crystal & system & theory & remark & result \\
\hline
CoH(PF3)4 adsorbed on Co/Si-terminated CoSi(100) precovered with 2.6 N(CH3)2 per nm² & 1.56 nm² cell & rev-vdW-DF2 & it may split as it lands & net Bader charge on the adsorbate -0.08 e; work function change on adsorption 0.10 eV; highest harmonic wavenumber of the adsorbate 1994 cm-1 \\
CH3C(O)CHCCCH adsorbate on Rh(100) & - & rev-vdW-DF2 & - & net Bader charge on the adsorbate -0.76 e; work function change on adsorption (one adsorbate per 1.16 nm²) -0.64 eV; highest harmonic wavenumber of the adsorbate 3042 cm-1 \\